{"formula": "Hf6ZrC3N4", "sg": "C2/m", "xc": "r2SCAN+SOC", "near-Fermi-level density of states (DOS, window half-width ≈ 0.4 eV) [states/eV per atom]": 0.197}
{"formula": "Sc6Ge2PS3", "sg": "P-1", "case": "O on the S site (site 1 of 2), 1 in 9", "xc": "HISS", "near-Fermi-level density of states (DOS, window half-width ≈ 0.4 eV) [states/eV per atom]": 0.170}
{"formula": "MgTi2Rh3", "sg": "P4/mmm", "xc": "HSE06", "near-Fermi-level density of states (DOS, window half-width ≈ 0.4 eV) [states/eV per atom]": 0.479}
{"formula": "Ag8SbAsP", "sg": "C2", "xc": "PBEsol", "near-Fermi-level density of states (DOS, window half-width ≈ 0.4 eV) [states/eV per atom]": 0.248}